According to r2SCAN molecular dynamics, the recoil ejection of HfF from the surface of hydroxylated monoclinic HfO2(-111), with 2.3 terminal OH and 2.3 bridging OH per nm², then modified (OH replaced by F: 3.1 per nm²) (kick along the outward normal to the group HfF as a whole, which has 5 Hf-O and 1 Hf-F bonds to the surface and whose Hf lies 1.85 Å below the highest atom, 1.31 nm² cell at 0 K, one trajectory after a recoil of 22.6 eV, the departing fragment being the kicked atoms with any ligands that hung on them, less any that have broken away) (remark: may be off, as the trajectory didn't conserve energy well) has a greatest force pulling the departing fragment back of 8.10 eV/Å and a Δz of the departing fragment at the maximum restoring force of 2.18 Å.

At the r2SCAN molecular dynamics level, the recoil ejection of MoN from the surface of initially adsorbate-free Mo(100) slab with N added at an areal density of 1.3 nm⁻² (MoN incl. shared ligands, outward surface-normal recoil of 8.047 eV (one trajectory), 9 Mo-Mo and 4 N-Mo surface bonds, Mo 0.60 Å below the top atom, 0.79 nm² cell, 0 K, fragment: kicked atoms plus attached ligands, detached ones removed) shows a greatest force pulling the departing fragment back of 4.73 eV/Å and a Δz of the departing fragment at the maximum restoring force of 0.70 Å.